{"compound": "TiN(111) fully covered by F atoms sitting where the next N layer would be", "system": "(cyclopentadienyl)tris(dimethylamido)hafnium adsorbed, A = 0.93 nm² per cell", "method": "RPBE//r²SCAN+rVV10", "remark": "not checked against measurements", "molecular adsorption energy (negative if bound) [eV]": 0.52}